Computed values

Q: What does PBE+D3(BJ) give for Li3PSe2S2 in Fmm2, #42?
A: The harmonic average of the effective mass of holes over crystal directions is 0.957 m0 and the enthalpy of mixing ΔH_mix from the I-42m end members Li3PS4 and Li3PSe4 is 4.207 meV atom⁻¹.

Q: What does PBEsol give for the (10-10) surface of TaN in P-62m (16.5 Å film)?
A: The electron work function is 4.45 eV.
When TaN (phase not stated) is measured, the work function is 4.3 eV (film, approximate, gate metal).

Q: What does PET-OMat-S+D3(BJ) (machine-learned potential) give for a nanosheet of AlBP2 (remark: doubtful: the cell and its end members may not have kept one structure)?
A: The alloy formation energy referenced to the corresponding BP and AlP sheets is 219.4 meV atom⁻¹.

Q: What does r2SCAN+rVV10 give for a nanosheet of MoSTe in R3m, #160 (2L) (remark: doubtful)?
A: The electron work function is 6.01 eV.

Q: What does PET-OMat-S+D3(BJ) (machine-learned potential) give for BiSb3Se2Te4 in Cm?
A: The volume per atom is 30.4 Å³/atom.

Q: What does revPBE give for Mo2WSi6 (001) in C222, #21 (6.6-Å-thick slab) (remark: doubtful: it includes the strain energy of another functional's geometry)?
A: The surface energy σ is 1.93 J/m².

Task: estimate the PBEsol result for Al2SbAs in P-4m2 (remark: doubtful).
Answer: ε(0) 13.1

Task: estimate the PBE result for PdNi in R-3m (remark: doubtful: the k-mesh, or the interpolation on it, may be too coarse).
Answer: largest local spin magnetic moment μ_spin 0.803 Bohr magnetons

Q: What does PBE give for Al2CuIr (110) in Cmme, #67 (6.5-Å-thick slab)?
A: The density of electronic states g(E) within roughly 0.2 eV on either side of the Fermi level is 0.500 states/eV per atom.

Q: What does PBE give for NaCl-type InTe (001) (15.4-Å-thick slab)?
A: The density of electronic states g(E) within roughly 0.2 eV on either side of the Fermi level is 0.442 states/eV per atom.

Q: What does PBEsol give for Si6CSn5 in Cm, #8?
A: The density of electronic states g(E) within roughly 0.4 eV on either side of the Fermi level is 0.389 states/eV per atom.

Q: What does PBEsol give for ordered In0.25Ga0.75P0.5As0.5 (010) in Cm, #8 (6.0-Å-thick slab)?
A: The surface energy σ is 0.76 J/m².

Q: What does SevenNet-l3i5+D3(BJ) (machine-learned potential) give for Nb2Ta2Sr2Ba3O15 in P3m1, #156 (remark: doubtful: the cell and its end members may not have kept one structure)?
A: The enthalpy of mixing ΔH_mix from the P-3m1 end members Ba5Ta2Nb2O15 and Sr5Ta2Nb2O15 is 8.684 meV atom⁻¹.

Q: What does optB88-vdW give for Co2SrAs2 (101) in I4/mmm, #139 (3.7-Å-thick slab)?
A: The density of electronic states g(E) within roughly 0.2 eV on either side of the Fermi level is 1.492 states/eV per atom.

Task: estimate the PBEsol result for Pb substituting for In (site 3 of 3) in In5P3As2 in Cm (1 in 15).
Answer: substitutional energy 1.29 eV

Task: estimate the PBE+D3(BJ) result for Y3LaO4I4 in I4mm, #107.
Answer: volumetric mass density 5.641 g/cm³, mean distance to the closest neighbouring atom 2.624 Å, unit cell dimension a 5.615 Å, c 18.24 Å, La–neighbour distance averaged over the 4 closest atoms 2.376 Å and Y–neighbour distance averaged over the 4 closest atoms 2.247 Å

Q: What does PBEsol give for N substituting for C in rock-salt TaC in Fm-3m (1 in 16)?
A: The substitutional energy is -1.13 eV.

Q: What does PBEsol give for MoZrLiNaO6 in R3, #146?
A: The electron band mass is 1.49 m0.

Task: estimate the HSE06@PBE result for Zn2MgTe3 (11-20) in P3m1, #156 (6.5-Å-thick slab).
Answer: IP 5.84 eV

Q: What does SevenNet-l3i5 (machine-learned potential) give for the point defect As(C) (site 1 of 5) in ordered Sn0.2Si0.8C in P3m1, #156 (1 of 20 replaced)?
A: The substitutional energy is 1.02 eV.

Task: estimate the r²SCAN result for BiTlSeTe (11-20) in R3m, #160 (6.6-Å-thick slab) (remark: doubtful: it includes the strain energy of another functional's geometry).
Answer: surface energy σ 0.44 J/m²

Q: What does r²SCAN give for SnIn2Pt3Lu3 in Amm2, #38 (remark: doubtful: the cell and its end members may not have kept one structure)?
A: The enthalpy of mixing ΔH_mix from the P-62m end members LuPtSn and LuPtIn is -6.915 meV atom⁻¹.

Task: estimate the PBEsol result for the (001) surface of MnFe2Ni3 in P2/m (18.2 Å film).
Answer: surface energy σ 2.51 J/m²

Task: estimate the PBEsol result for a nanosheet of Al3BP4.
Answer: average in-plane Young's modulus of the sheet 68.61 N/m

Q: What does LDA give for ordered Ge0.125Si0.875 (010) in Cmm2, #35 (4.7 Å slab, dangling bonds saturated with H)?
A: The CBM depth below vacuum is 4.19 eV.

Task: estimate the r2SCAN+rVV10 result for a nanosheet of CuSe in Pmmn, #59 (2L).
Answer: density of electronic states g(E) within roughly 0.2 eV on either side of the Fermi level 0.403 states/eV per atom

Task: estimate the PBEsol result for Sn2MgO5 (001) in Cmcm, #63 (15.3-Å-thick slab).
Answer: IP 6.54 eV

Q: What does vdW-DF-cx give for the (001) surface of PtSiS in P213 (11.7 Å film)?
A: The CBM depth below vacuum is 5.08 eV.

Q: What does PBEsol give for a nanosheet of Al2InP3 in P3m1, #156 (1L) (remark: doubtful: it includes the strain energy of another functional's geometry)?
A: The E_f is 0.19 eV atom⁻¹.

Q: What does r2SCAN+rVV10 give for the neutral point defect v(Zr) in ordered Hf0.5Zr0.5O2 in P-4m2, #115 (supercell of 24 atoms)?
A: The net μ_spin per cell is 4 Bohr magnetons and the largest local spin magnetic moment μ_spin is 0.656 Bohr magnetons.

Q: What does PBEsol give for Sr2TiNbO6 in I4/m?
A: The unit cell dimension a is 5.580 Å and the c is 7.941 Å.

Q: What does HSE06 give for the neutral point defect v(N) in Li4NF in I41/a, #88 (supercell of 24 atoms) (remark: doubtful: the moment doesn't fit the electron count, so bands are partly filled on this k-mesh)?
A: The calculated max. energy gap near EF is 1.038 eV, the calculated energy gap between occupied and unoccupied states is 0.000 eV, the net μ_spin per cell is 0.749 Bohr magnetons and the largest local spin magnetic moment μ_spin is 0.023 Bohr magnetons.